Calculated properties

Task: estimate the r2SCAN+rVV10 on rescaled rev-vdW-DF2 geometries result for outward diffusion of N at the Al/Ir-terminated IrAl(110) surface (2.0 N atoms/nm², from its most stable site up to 2.15 Å deep to that on the surface) (remark: not checked against measurements).
Answer: overall barrier height excluding zero-point energy 0.18 eV

Q: What does PBE0-D3(BJ) on r2SCAN+rVV10 geometries give for one CO2 molecule in hydrogenated amorphous silicon (a-Si:H) containing 10% hydrogen (H12Si108 supercell) (remark: not checked against measurements; a learned potential made the glass; for the intact gas, which may also react with the glass)?
A: The insertion energy at the most favorable site (from the gas phase, negative when bound, median across 5 cells) is -0.16 eV.

Q: What does RPBE//r2SCAN+rVV10 give for the reaction 1/2 Br2(g) → Br(surface) on Br adsorbed on clean TiN(100), coverage 16.8 nm⁻² (0.71 nm² slab cell) (remark: not checked against measurements; a rebuilt layer, which a real surface needn't reach; the slab may be too thin)?
A: The integral reaction energy at this coverage, averaged from zero coverage is -0.63 eV and the mean differential reaction energy over the coverage step from 11.2 per nm² to this coverage is 0.20 eV.

Task: estimate the detailed balance with unit sticking on r2SCAN+rVV10//rev-vdW-DF2 result for CF3C(O)CCOH adsorbed on Ir(211) (remark: the same calculation in rev-vdW-DF2 missed its lab check on binding energies).
Answer: log10 of the desorption rate constant in s⁻¹ at 200 °C -32.3, log10 of the desorption rate constant in s⁻¹ at 300 °C -23.1 and log10 of the desorption rate constant in s⁻¹ at 400 °C -16.8

Task: estimate the CCSD(T)//PBE0-D3(BJ) result for the gas-phase reaction OsCp2 → OsCp + Cp (remark: not checked against measurements).
Answer: BDE at 298 K 644.7 kJ mol⁻¹

Task: estimate the r²SCAN result for a zinc divacancy in IGZO (#10) (ordered cation arrangement, most stable geometry at each charge q) (remark: not checked against measurements).
Answer: relaxation volume at charge -1, Fermi level at the top of the valence band -1.6 Å3 and ΔV_rel (q = -1, EF = EC) -4.8 Å3

Task: estimate the PBEsol on r2SCAN geometries result for a lanthanum atom occupying a tungsten lattice site in tungsten disilicide (#139) (Δμi ≤ 0 and vacancy E_f ≥ 0 as the only bounds on the rich limits, no limits from other compounds) (remark: not checked against measurements; may not be converged with the cell's size).
Answer: defect formation energy of dissolved La, W-rich chemical potentials, bulk La reference 5.79 eV and defect formation energy of dissolved La, Si-rich chemical potentials, bulk La reference 4.45 eV

Task: estimate the a mean-field microkinetic model on r2SCAN+rVV10//rev-vdW-DF2 (worse than guessing on published processes) result for Rh deposition on a Rh(111) substrate by thermal ALD with sequential exposures to Rh(C5H5)(1,3-C4H6), NH3 and finally H2 (doses: 10 Pa for 2 s then 100 Pa for 10 s then 100 Pa for 10 s, with 5 s purges) (remark: this model missed its lab check; the precursor already loosens a ligand as it lands; the model has no sink for the precursor's carbon, so any that stays limits growth; the slab's lower magnetic state isn't used; self-limited growth).
Answer: net Rh deposition per ALD cycle at 200 °C 1.1 atoms/nm², net Rh deposition per ALD cycle at 300 °C 2.6 atoms/nm² and net Rh deposition per ALD cycle at 400 °C 2.0 atoms/nm²

Task: estimate the PBE0-D3(BJ)//ωB97X-D3(BJ) result for the gas-phase dissociative electron attachment e⁻ + CoCp(N2) → Co(N2)⁻ + Cp (remark: not checked against measurements).
Answer: thermodynamic threshold energy at 0 K 2.93 eV

Q: What does r2SCAN + T-matrix give for a gallium atom occupying a magnesium lattice site in magnesium oxide (net charge +1 e) (remark: not checked against measurements; the defect's scattering is probably a little low; a weak resonance can come from the cell's size)?
A: The resonance frequency for phonon scattering is 5.5 THz.

Q: What does r²SCAN give for substitutional N on the O site in amorphous In-Ga-O (In:Ga = 1:5) (site: O, original coordination: 2 Ga (1.85, 1.86 Å) + 1 In (2.18 Å), Fermi level: CBM, reference states: ½N2 and ½O2) (remark: a learned potential made the glass; not checked against measurements, and a related check on crystals missed; one site in one model)?
A: The formation energy in charge state +1 is 4.94 eV and the formation energy in charge state -1 is 4.08 eV.

Task: estimate the r2SCAN+rVV10 result for polar orthorhombic (Pca21) HfO2 with La on 6.25% of the cation sites and Mo on 3.12% of the cation sites (stress-free, one quasi-random Hf29La2MoO64 cell, single domain, axis 1 the long one and 3 along the polarization as counted from fluorite).
Answer: clamped-ion piezoelectric stress constant e33 0.62 C m⁻², e33 (internal-strain contribution) -2.30 C m⁻² and clamped-ion elastic constant C33 440 GPa

Q: What does r2SCAN+rVV10 give for a surface Si atom (bonded to H and 2 Si, and to O of the adsorbate; 0.1 Å above the adsorbate-free surface's top heavy atom) beside reacted CO2 (inserted into a surface Si-Si bond) on H/Si(100)-(2×1) (1 ML, one H per dimer atom) (θ = 0.85 nm⁻²) (remark: other products may be lower)?
A: The silicon–hydrogen bond length is 1.49 Å, the length of the Si–Si bond is 2.35 Å and the d(Si–O_ads) is 1.67 Å.

Task: estimate the GGA-PBEsol result for the step running along the [1-10] direction on the (110) facet of molybdenum disilicide (C11b structure, unreconstructed, one layer high, from the vicinal (1 1 -1) surface with terraces 7.8 Å wide, second lowest-energy edge termination in PBEsol at midway chemical potentials, whose least coordinated atom is Si with 5 neighbours, stoichiometric, mean over the Si atoms with 8 neighbours within 3.13 Å).
Answer: outward displacement from the bulk position normal to the vicinal surface -0.05 Å and average change from bulk in the lengths of bonds to neighboring atoms -0.9 %

Task: estimate the HSE06 on r2SCAN geometries result for an In atom (bonded to 5 O and 1 H; to 5 O without the defect; 1.92 Å from the defect) at interstitial H (charge -1; as H on metal; nearest metals In at 1.9 Å, In at 1.9 Å, In at 3.0 Å, In at 3.1 Å and In at 3.4 Å) in indium zinc oxide (amorphous, 2 In per 1 Zn) (remark: such values missed their lab check, which had only other elements; a learned potential made the glass; the structure isn't a minimum in HSE06; usually not the lowest form at this charge).
Answer: quadrupole coupling constant C_Q of ¹¹⁵In 271 MHz

Q: What does r2SCAN+rVV10 give for a free-standing (100) film of 6 cation layers cut from antipolar orthorhombic (Pbca) ZrO2 (indexed on a 10.1 × 5.3 × 5.1 Å cell, with 1 H2O taken up on each face per 27 Å² cell) (remark: not checked against measurements)?
A: The average surface M–O_2c bond length is 1.98 Å, the average q_Bader of surface O bound to 2 cations is -1.22 e, the average surface M–O_4c bond length is 2.21 Å, the average q_Bader of surface O bound to 4 cations is -1.37 e, the mean cation–OH bond distance for 1-fold coordinated OH at the surface is 2.06 Å and the average Bader charge of surface OH bonded to 1 cation is -0.67 e.

Q: What does GGA-PBEsol give for hydrogen at an interstitial site in tantalum (#229) (remark: not checked against measurements)?
A: The ΔEf relative to the most stable H site is 0.00 eV.

Q: What does ωB97M-V//ωB97X-D3(BJ) give for the gas-phase ion-pair dissociation e⁻ + SeHBr → SeBr⁺ + H⁻ + e⁻ (remark: not checked against measurements)?
A: The thermodynamic threshold energy at 0 K is 11.32 eV.

Q: What does rev-vdW-DF2//r2SCAN+rVV10 give for the reaction RuO4 → RuO3* + O* (dissociative adsorption) on adsorbate-free Ru(0001) (in-plane supercell area 1.01 nm²) (remark: not checked against measurements; a further reaction gives a lower product)?
A: The E_rxn (product vs. separated reactants) is -4.90 eV.

Q: What does PBE0-D3(BJ)//ωB97X-D3(BJ) give for the gas-phase dissociative electron attachment e⁻ + SiOFBr → SiOF⁻ + Br (remark: not checked against measurements)?
A: The thermodynamic threshold energy at 0 K is 0.83 eV.

Task: estimate the r2SCAN+rVV10 result for layered hexagonal (held flat) AlN with Gd on 16.7% of the cation sites (clamped to the wurtzite phase's (0001) plane at 0% biaxial strain, one quasi-random Al40Gd8N48 cell) (remark: not checked against measurements).
Answer: relative energy with respect to the wurtzite film 429.9 meV per formula unit

Q: What does r²SCAN give for an extra Ir atom in amorphous Cu50Zr50 (relaxed from the largest voids, mean over sites) (remark: a learned potential made the glass)?
A: The electrons lost by Ir at the lowest-barrier hop's transition state (Bader analysis) is -1.89 e, the VB(Ir) at the TS of the lowest-Ea hop is 24.5 Å3, the magnetic moment of Ir at the easiest hop's saddle is 0.0 μB and the first-neighbor distance of Ir at the saddle of the hop with the lowest activation energy is 2.55 Å.

Q: What does ωB97M-V//ωB97X-D3(BJ) give for the gas-phase dissociation Ru(dmbd)(CO)⁻ → Ru(dmbd)⁻ + CO (dmbd: 2,3-dimethylbutadiene) (remark: not checked against measurements)?
A: The D(0 K) is 2.53 eV.

Task: estimate the r2SCAN+rVV10//rev-vdW-DF2 result for the reaction Al(N(CH3)2)(acac)* → Al(acac)* + N(CH3)2* on Al-terminated θ-CuAl2(001) (acac: acetylacetonate) (remark: this method puts whole depositions too far uphill; the surface itself rearranges).
Answer: reaction energy relative to isolated adsorbed species, without coadsorbate interactions 0.63 eV

Task: estimate the transition-state theory on HSE06-D3(BJ)//r2SCAN+rVV10 result for MoCl5 adsorbed on a full inhibitor layer of (dimethylamino)trimethylsilane (bound by SiMe3(NMe2) + H* → SiC3H9* + C2H7N; 3.4 per nm²), less one molecule per cell, on amorphous TiO2 with 4.1 OH/nm² (in-plane cell area 1.46 nm²) (remark: not checked against measurements; one patch of a glass that a learned potential made; with estimated vibrations).
Answer: Arrhenius activation energy of molecular desorption at 400 °C 0.97 eV, base-10 logarithm of the rate constant for desorption of the intact molecule in s⁻¹ at 250 °C 9.2, base-10 logarithm of the rate constant for desorption of the intact molecule in s⁻¹ at 400 °C 11.3 and base-10 logarithm of the rate constant for desorption of the intact molecule in s⁻¹ at 550 °C 12.6

Q: What does LDA give for SrTiO3 (perovskite, 8 f.u.) with 1 La-for-Sr and 1 Na-for-Sr substitutions (lowest-energy configuration found, zero stress, space group P-4m2, pseudocubic axes with a ≤ b ≤ c) (remark: the same calculation in PBEsol on the r2SCAN+rVV10 structure missed its lab check)?
A: The ε∞ along a is 6.37, the bb component of the electronic dielectric tensor is 6.37 and the c-axis electronic dielectric constant is 6.34.

Q: What does r2SCAN ΔSCF give for an oxygen atom occupying an arsenic lattice site next to an oxygen atom occupying an arsenic lattice site in gallium arsenide (charge +2, atom: O with 3 Ga at 1.98 to 2.03 Å, part of the defect) (remark: such values missed their lab check; one k-point can split like atoms by about 0.3 eV)?
A: The O 1s binding energy minus that of oxygen substituting for arsenic in charge state +1 is 0.21 eV, the initial-state O 1s binding-energy shift with respect to the O_As defect with charge +1 is 0.14 eV and the final-state contribution to the O 1s core-level shift relative to O on the As site in charge state +1 is 0.07 eV.

Q: What does r2SCAN+rVV10 give for the band of the N-H stretch of NH2 bonded to Hf and Si (the lower in wavenumber of 2 such; one mode per cell) at the reacting site after the step N-H* + HfCl4 → N-HfCl3* + HCl on α-cristobalite SiO2(101) slab bearing 4.9 NH2 per square nanometer of surface (1.6 nm² per periodic cell) (remark: not checked against measurements; one of several forms of this termination; the product may have lower forms)?
A: The infrared intensity I⊥ (per cell, field perpendicular to the surface plane) is 0.0 km/mol.

Task: estimate the CCSD(T)//ωB97X-D3(BJ) result for gaseous Hf(NMe2)(OH) (name: (dimethylamido)(hydroxo)hafnium) (remark: not checked against measurements).
Answer: vertical ionization energy 6.52 eV, adiabatic ionization energy (AIE) 6.24 eV, adiabatic electron affinity (EA_a) 0.09 eV and vertical photodetachment energy of the anion 0.27 eV

Q: What does PBEsol on rescaled r2SCAN geometries give for the Ta-B pair (Ta on Cu's site and interstitial B) in Cu (Fm-3m) (108-site supercell) (remark: not checked against measurements; the lone B has another site of nearly the same energy)?
A: The binding energy of the lowest-energy configuration found (positive = attractive) is 0.411 eV.

Q: What does PBE0-D3(BJ)//ωB97X-D3(BJ) give for the gas-phase dissociation Ti(NH2)2(NMe2) → Ti(NH2)(NMe2) + NH2 (remark: not checked against measurements; a structure keeps a stray imaginary mode)?
A: The BDE at 0 K is 3.99 eV.

Task: estimate the r2SCAN + T-matrix and Boltzmann transport result for Ti on Zn's site in wurtzite ZnO (P63mc) (charge +2, no free-carrier scattering, 1e20 defects/cm³) (remark: this method missed its lab check on dopants that give free carriers; the longest shear waves are probably too slow).
Answer: average phonon-defect scattering rate at 0.5 THz due to the mass difference only 0.00088 ns⁻¹ and average phonon-defect scattering rate at 1 THz due to the mass difference only 0.013 ns⁻¹